Calculated properties

Task: estimate the DFT (LDA) result for Nb2AlScO8 (space group P2) (remark: doubtful: it includes the strain energy of another functional's geometry).
Answer: mixing energy relative to ScNbO4 and AlNbO4 in the P2/c structure 17.99 meV per atom